DFT results

(11-20)-oriented hexagonal Ni2PdCo3 surface (P-6m2, hexagonal), 5.1 Å thick film
functional: PBEsol
net magnetic moment: 1.2 μB/atom

monoclinic AlMo5Nb6 (C2/m, monoclinic), neutral missing Mo atom (v_Mo) (site 2 of 3), supercell size: 24 atoms
functional: r2SCAN
mean outward shift of the defect site's first shell of neighbours: -0.038 Å
largest shift of a host atom: 0.052 Å